Calculated properties

formula & space group & case & theory & remark & result \\
\hline
Zn$_3$Ag$_3$PdCo$_2$Sc$_3$ & Imm2 & - & PBEsol+DMFT & - & largest long-lived d-shell local moment in the paramagnetic state 0.734 Bohr magnetons; maximum instantaneous local moment of a d shell 1.532 Bohr magnetons; quasiparticle mass enhancement 1.747 \\
TiSn & P6/mmm & - & PBEsol+DMFT & - & largest long-lived d-shell local moment in the paramagnetic state 0.449 Bohr magnetons; maximum instantaneous local moment of a d shell 1.693 Bohr magnetons; quasiparticle mass enhancement 1.532 \\
SrNi2Si2N & Fmmm & - & PBEsol+DMFT & - & largest long-lived d-shell local moment in the paramagnetic state 0.060 Bohr magnetons; maximum instantaneous local moment of a d shell 0.973 Bohr magnetons; quasiparticle mass enhancement 1.165 \\
HfFeIrZn & F-43m & on the lattice of TiFeIrZn & PBEsol+DMFT & - & largest long-lived d-shell local moment in the paramagnetic state 0.814 Bohr magnetons; maximum instantaneous local moment of a d shell 1.828 Bohr magnetons; quasiparticle mass enhancement 1.652 \\
Ni$_4$CaS$_6$O$_2$ & R$\bar{3}$m & - & PBEsol+DMFT & - & largest long-lived d-shell local moment in the paramagnetic state 0.292 Bohr magnetons; maximum instantaneous local moment of a d shell 1.180 Bohr magnetons; quasiparticle mass enhancement 1.600 \\
NiCN$_2$ & R$\bar{3}$m & (0001)-plane biaxial strain: -4.5%, cell clamped out of plane & PBEsol+DMFT & - & largest long-lived d-shell local moment in the paramagnetic state 1.723 Bohr magnetons; maximum instantaneous local moment of a d shell 1.804 Bohr magnetons \\
NiMg$_3$O$_4$ & Pm$\bar{3}$m & uniaxial strain ε = -3% along [110] & PBEsol+DMFT & - & largest long-lived d-shell local moment in the paramagnetic state 1.869 Bohr magnetons; maximum instantaneous local moment of a d shell 1.903 Bohr magnetons \\
Fe$_2$CaSi$_2$ & I4/mmm & uniaxial strain ε = +1% along [100] & PBEsol+DMFT & - & largest long-lived d-shell local moment in the paramagnetic state 1.168 Bohr magnetons; maximum instantaneous local moment of a d shell 2.021 Bohr magnetons; quasiparticle mass enhancement 2.571 \\
MnNaSb & P4/nmm & - & PBEsol+DMFT & not the ground state & largest long-lived d-shell local moment in the paramagnetic state 3.896 Bohr magnetons; maximum instantaneous local moment of a d shell 3.985 Bohr magnetons \\
PdNiMnO$_6$ & P312 & - & PBEsol+DMFT & - & largest long-lived d-shell local moment in the paramagnetic state 2.898 Bohr magnetons; maximum instantaneous local moment of a d shell 3.112 Bohr magnetons \\
beta-TiAl$_2$O$_5$ & Cmcm & - & PBEsol+DMFT & - & largest long-lived d-shell local moment in the paramagnetic state 0.000 Bohr magnetons; maximum instantaneous local moment of a d shell 1.171 Bohr magnetons \\
CuSrO$_6$I & P312 & uniaxial strain ε = +1.5% along [1$\bar{1}$00] & PBEsol+DMFT & - & largest long-lived d-shell local moment in the paramagnetic state 1.579 Bohr magnetons; maximum instantaneous local moment of a d shell 1.669 Bohr magnetons \\
rock salt TiN & - & - & PBEsol+DMFT & - & largest long-lived d-shell local moment in the paramagnetic state 0.086 Bohr magnetons; maximum instantaneous local moment of a d shell 1.426 Bohr magnetons; quasiparticle mass enhancement 1.183 \\
RuBaP & P4/nmm & - & PBEsol+DMFT & - & largest long-lived d-shell local moment in the paramagnetic state 0.044 Bohr magnetons; maximum instantaneous local moment of a d shell 1.425 Bohr magnetons; quasiparticle mass enhancement 1.042 \\
Ni2CuAl & I4/mmm & -1% biaxial strain in the (001) plane & PBEsol+DMFT & - & largest long-lived d-shell local moment in the paramagnetic state 0.029 Bohr magnetons; maximum instantaneous local moment of a d shell 0.957 Bohr magnetons; quasiparticle mass enhancement 1.224 \\
HfCoGe2 & P4/nmm & - & PBEsol+DMFT & - & largest long-lived d-shell local moment in the paramagnetic state 0.205 Bohr magnetons; maximum instantaneous local moment of a d shell 1.408 Bohr magnetons; quasiparticle mass enhancement 1.246 \\
NiMn$_2$Cr & P4/mmm & uniaxial strain ε = -0.75% along [100] & PBEsol+DMFT & - & largest long-lived d-shell local moment in the paramagnetic state 3.415 Bohr magnetons; maximum instantaneous local moment of a d shell 3.606 Bohr magnetons \\
CuAlCo & I4mm & - & PBEsol+DMFT & - & largest long-lived d-shell local moment in the paramagnetic state 0.185 Bohr magnetons; maximum instantaneous local moment of a d shell 1.368 Bohr magnetons; quasiparticle mass enhancement 1.368 \\
ordered Hf$_{0.5}$Ti$_{0.5}$Mn$_2$ & F$\bar{4}$3m & - & PBEsol+DMFT & - & largest long-lived d-shell local moment in the paramagnetic state 0.670 Bohr magnetons; maximum instantaneous local moment of a d shell 2.107 Bohr magnetons; quasiparticle mass enhancement 1.664 \\
AlB2-type NbB$_2$ & P6/mmm & biaxially strained by -0.8% in the (10$\bar{1}$0) plane & PBEsol+DMFT & - & largest long-lived d-shell local moment in the paramagnetic state 0.043 Bohr magnetons; maximum instantaneous local moment of a d shell 1.677 Bohr magnetons; quasiparticle mass enhancement 1.061 \\
Fe$_2$SrSb$_2$ & P$\bar{3}$m1 & - & PBEsol+DMFT & - & largest long-lived d-shell local moment in the paramagnetic state 2.235 Bohr magnetons; maximum instantaneous local moment of a d shell 2.543 Bohr magnetons \\
In$_2$Co$_3$Ge & Cmmm & - & PBEsol+DMFT & - & largest long-lived d-shell local moment in the paramagnetic state 0.283 Bohr magnetons; maximum instantaneous local moment of a d shell 1.413 Bohr magnetons; quasiparticle mass enhancement 1.544 \\
TiCu$_2$Br$_6$ & R$\bar{3}$ & - & PBEsol+DMFT & - & largest long-lived d-shell local moment in the paramagnetic state 0.038 Bohr magnetons; maximum instantaneous local moment of a d shell 1.358 Bohr magnetons \\
1T-VS2 & P-3m1 & +2.25% shear strain between [11-20] and [0001] & PBEsol+DMFT & - & largest long-lived d-shell local moment in the paramagnetic state 0.449 Bohr magnetons; maximum instantaneous local moment of a d shell 1.835 Bohr magnetons; quasiparticle mass enhancement 1.438 \\
TiW$_2$Nb$_2$C$_5$ & P3m1 & - & PBEsol+DMFT & - & largest long-lived d-shell local moment in the paramagnetic state 0.127 Bohr magnetons; maximum instantaneous local moment of a d shell 1.659 Bohr magnetons; quasiparticle mass enhancement 1.056 \\
B2 AlCo & Pm$\bar{3}$m & - & PBEsol+DMFT & - & largest long-lived d-shell local moment in the paramagnetic state 0.142 Bohr magnetons; maximum instantaneous local moment of a d shell 1.313 Bohr magnetons; quasiparticle mass enhancement 1.379 \\
Al$_3$PtRu$_2$ & Cmmm & - & PBEsol+DMFT & - & largest long-lived d-shell local moment in the paramagnetic state 0.060 Bohr magnetons; maximum instantaneous local moment of a d shell 1.355 Bohr magnetons; quasiparticle mass enhancement 1.089 \\
SnMnTl$_2$Te$_4$ & I$\bar{4}$2m & - & PBEsol+DMFT & - & largest long-lived d-shell local moment in the paramagnetic state 4.799 Bohr magnetons; maximum instantaneous local moment of a d shell 4.821 Bohr magnetons \\
Heusler Co2MnGa & Fm-3m & +1% biaxial strain in the (111) plane & PBEsol+DMFT & - & largest long-lived d-shell local moment in the paramagnetic state 3.326 Bohr magnetons; maximum instantaneous local moment of a d shell 3.532 Bohr magnetons \\
VNb$_2$N$_3$ & Amm2 & - & PBEsol+DMFT & - & largest long-lived d-shell local moment in the paramagnetic state 0.072 Bohr magnetons; maximum instantaneous local moment of a d shell 1.677 Bohr magnetons; quasiparticle mass enhancement 1.133 \\
CuSrCl$_4$ & I4/mcm & - & PBEsol+DMFT & not the ground state & largest long-lived d-shell local moment in the paramagnetic state 0.907 Bohr magnetons; maximum instantaneous local moment of a d shell 0.957 Bohr magnetons \\
InMn & P6/mmm & under uniaxial strain of +2% in the [11$\bar{2}$0] direction, other dimensions fixed & PBEsol+DMFT & - & largest long-lived d-shell local moment in the paramagnetic state 3.501 Bohr magnetons; maximum instantaneous local moment of a d shell 3.650 Bohr magnetons \\